First-principles data

Task: estimate the r2SCAN+rVV10 result for PrTh3As4 (space group Cmmm).
Answer: calculated density 8.70 g/cm^3, formation energy with respect to competing phases 1 meV per atom and DOS at EF 0.49 per eV per atom